Calculated properties

Crystal  Space group  Method  Hole conductivity effective mass (directional harmonic mean) [m_e]  E_mix (ref. CdHg3STe3 and CdZn3STe3, both Amm2) [meV atom⁻¹]
CdZnHg2STe3  Amm2  HISS  0.181  0.499